Calculated properties

h-boron nitride, C–C defect pair (CB–CB), at the measured lattice, charge +1, spin 1/2, about C2v symmetry, nucleus: B with 3 N at 1.43 to 1.47 Å, 2.51 Å from the atom with the most spin, mean of 2 alike | DD-PBE0 on HSE06 geometries | isotropic component of the boron-11 hyperfine interaction: -0.75 MHz | ¹¹B anisotropic hyperfine constant b (A∥ = a + 2b): -0.91 MHz | ¹¹B nuclear quadrupole coupling eQV_zz/h: 3.53 MHz | Voronoi atomic spin population ρ: 0.019 electrons